DFT results

Cu9InSn2 [P-6m2, no. 187] / PBEsol / formation energy per atom 0.28 eV atom⁻¹
FePt4Zn [P4/mmm, no. 123] / SCAN+rVV10 / formation energy per atom -0.41 eV atom⁻¹
CsScS2 [P63/mmc] / LAK (remark: doubtful: it includes the strain energy of another functional's geometry) / formation energy per atom -2.00 eV atom⁻¹
Fe4Co2PdNi [P4mm, no. 99] / MACE-MPA-0 (machine-learned potential) (remark: doubtful: it relaxed to a cell whose proportions differ from the given one's by over 8%) / formation energy per atom 0.00 eV atom⁻¹
HgO [P6_3mc, no. 186] / MACE-MPA-0 (machine-learned potential) (remark: doubtful: it relaxed to a cell whose proportions differ from the given one's by over 8%) / formation energy per atom -0.32 eV atom⁻¹ [measured: HgO (red, Pnma): formation enthalpy -90.71 kJ/mol (298 K)]
TiV4Pt3 [Cmmm, no. 65] / PBEsol / formation energy per atom -0.46 eV atom⁻¹
ScNbRu [Pmmm, no. 47] / r2SCAN / formation energy per atom -0.31 eV atom⁻¹
Ir3Cu7 [Cm] / PBEsol / formation energy per atom 0.10 eV atom⁻¹
Ga6Al2P5Sb3 [R3m, no. 160] / r2SCAN / formation energy per atom -0.34 eV atom⁻¹
HfZrCu2Ga2 [P-6m2, no. 187], P-6m2-type order, 75% pairs of dissimilar atoms / r2SCAN / formation energy per atom -0.47 eV atom⁻¹
CuSn2As3 [Cc, no. 9] / PBEsol / formation energy per atom -0.04 eV atom⁻¹
Sc4CoCu2Ga [R-3m, no. 166] / PBEsol / formation energy per atom -0.41 eV atom⁻¹